First-principles data

Calculations on Ni6AlTe2 in I4mm with r²SCAN+rVV10 (remark: the magnetic order is undecided) yield a net magnetic moment of 0.00 μB per atom.

Calculations on Pt2TlSb3 in Pm with DFT-r2SCAN yield a net magnetic moment of 0.00 μB per atom.

Calculations on MgCdZn2Se4 in I-42m with r²SCAN+rVV10 yield a net magnetic moment of 0.00 μB per atom.

With DFT-r2SCAN, we obtain for Zr4NiP in I422 a net magnetic moment of 0.00 μB per atom.

With DFT-r2SCAN, we obtain for TiTc in Pm-3m a net magnetic moment of 0.00 μB per atom.

With DFT-HSE06, we obtain for AgZn2InTe4 in I-4 a net magnetic moment of 0.00 μB per atom.

Calculations on Ba2GeP2 in P21/c with DFT-HSE06 yield a net magnetic moment of 0.00 μB per atom.

Calculations on Ti2CAs in P63/mmc with DFT-r2SCAN yield a net magnetic moment of 0.00 μB per atom.

With DFT-r2SCAN, we obtain for Mn3Fe in P4/mmm a net magnetic moment of 1.24 μB per atom.

With DFT-r2SCAN, we obtain for Ag5I4Cl in R3m a net magnetic moment of 0.00 μB per atom.

With DFT-r2SCAN, we obtain for BaYCuSe3 in Cmcm a net magnetic moment of 0.00 μB per atom.

Calculations on ZrCl in R-3m with r²SCAN+D4 yield a net magnetic moment of 0.00 μB per atom.

With DFT-HSE06, we obtain for CeHf3O8 in P-1 a net magnetic moment of 0.00 μB per atom.

With r²SCAN+U, we obtain for Cr4Ti2O9 in Cc a net magnetic moment of 0.00 μB per atom.

With DFT-r2SCAN, we obtain for Tl2TiO3 in Pnma a net magnetic moment of 0.00 μB per atom.

With r²SCAN+U+rVV10, we obtain for Mn3(SeO3)4 in P-1 (remark: the magnetic order is undecided) a net magnetic moment of 0.68 μB per atom.

With HSE06+D3, we obtain for Y2GeI2 in R-3m a net magnetic moment of 0.00 μB per atom.

With r²SCAN+D4, we obtain for Bi3TeS2 in P-3m1 a net magnetic moment of 0.00 μB per atom.

Calculations on Tm3Cu4Si4 in Immm with DFT-r2SCAN (remark: 4f moments left out) yield a net magnetic moment of 0.00 μB per atom.

With r²SCAN+rVV10, we obtain for Hg2CdTeSe2 in Cmc21 a net magnetic moment of 0.00 μB per atom.

Calculations on L12 yttrium trialuminide with DFT-r2SCAN yield a net magnetic moment of 0.00 μB per atom.

Calculations on Sr5Sn3 in I4/mcm with DFT-r2SCAN yield a net magnetic moment of 0.00 μB per atom.

Calculations on beta-NaFeO2-type lithium indium disulfide with r²SCAN+rVV10 yield a net magnetic moment of 0.00 μB per atom.

Calculations on Y4Bi3Te in I4/mmm with r²SCAN+rVV10 yield a net magnetic moment of 0.00 μB per atom.